First-principles data

ordered Hf$_{0.75}$Ti$_{0.25}$N (Pm-3m, #221)
functional: revPBE
remark: doubtful: it includes the strain energy of another functional's geometry
mixing enthalpy with respect to Fm-3m TiN and Fm-3m HfN: 10.62 meV atom⁻¹